Task: estimate the r²SCAN result for Nb3Sb in Pm-3n.
Answer: bulk modulus 181 GPa

Q: What does r²SCAN+rVV10 give for ZnSnSb2 (zinc tin antimonide) in P3m1?
A: The formation energy is -0.04 eV per atom.